YZnZr₂ (space group P4mm, #99)
functional: r²SCAN
nearest neighbours (Zr–Zn): 2.89 Å
nearest neighbours (Y–Zn): 3.09 Å
nearest neighbours (Zr–Zr): 3.15 Å

Ga₃Ti₅V (space group P6₃/mcm, #193)
functional: r²SCAN
field gradient Vzz (V): -5.09 ×10²¹ V/m²
field gradient's asymmetry (V): 0.00
quadrupole coupling size (V): 6.40 MHz
highest NQR line (V): 1.37 MHz
field gradient Vzz (Ga): -1.88 ×10²¹ V/m²
field gradient's asymmetry (Ga): 0.62

Br₅CsSn₂ (space group I4/mcm, #140)
functional: r2SCAN+rVV10 shifted to the HSE06 gap
onset of direct absorption at 1 per μm: 3.30 eV
calculated onset above band gap: 0.21 eV
onset of direct absorption at 10 per μm: 3.44 eV
direct absorption at 589 nm: 0.00 per μm
efficiency of an ideal solar cell 0.5 μm thick by direct absorption: 2.1 %

SrCuN (space group C2/c)
functional: r²SCAN
nearest neighbours (Cu–N): 1.83 Å
nearest neighbours (Sr–N): 2.63 Å

C₂Cl₁₀Sc₇ (space group C2/m, #12)
functional: r²SCAN
shear modulus: 25.5 GPa
Young's modulus: 61.6 GPa
Poisson ratio: 0.21
density: 2.97 g/cm³
hydrostatic bulk modulus: 33.7 GPa
universal anisotropy index: 0.71

Ag₃Sc₃Zr₂ (space group Immm, #71)
functional: r²SCAN
bulk modulus: 86 GPa

Pd6PtBi2 (space group C2/m)
functional: r²SCAN
calculated band gap with spin-orbit coupling: 0.00 eV

NiRhZr₂ (space group P2₁/m, #11)
functional: r²SCAN
reflectance (450 nm): 48 %
reflectance (550 nm): 55 %
reflectance (633 nm): 58 %
reflectance (650 nm): 59 %

Mn5B3 (space group I4/mcm)
functional: r²SCAN
bulk modulus: 192 GPa

BiMoF6 (space group R-3)
functional: HSE06
calculated band gap: 3.53 eV

LiRuSbZr (space group F4̄3m, #216)
functional: r²SCAN
distance to the next valence band: 0.00 eV

BiCu₃O₆ (space group Cmmm, #65)
functional: r²SCAN
shear modulus: 61.0 GPa
Young's modulus: 163 GPa
Poisson ratio: 0.33
density: 7.36 g/cm³
hydrostatic bulk modulus: 158 GPa
universal anisotropy index: 0.71

Ir₂PdRh (space group R3̄m, #166)
functional: r²SCAN
absorption of a small sphere in water (400 to 700 nm): 7.9 μm²/μm³
absorption of a small sphere in water (700 to 1350 nm): 1.5 μm²/μm³

SbF₅ (antimony(V) fluoride) (space group I4/m, #87)
functional: r²SCAN
r2SCAN gap without the coupling: 4.77 eV

CuGe₄Lu₂O₁₂ (space group P1̄, #2)
functional: r2SCAN+U
electrons per atom (filled shells, Lu 5d): 1.1
band centre from the valence band top (filled shells, Lu 5d): -2.88 eV
electrons per atom (filled shells, Lu 4f): 14
band centre from the valence band top (filled shells, Lu 4f): -1.62 eV
electrons per atom (filled shells, Cu 3d): 9.2
band centre from the valence band top (filled shells, Cu 3d): -3.03 eV

TaRh6In5 (space group Cmmm)
functional: r²SCAN
states at Fermi level with spin-orbit coupling: 0.35 per eV per atom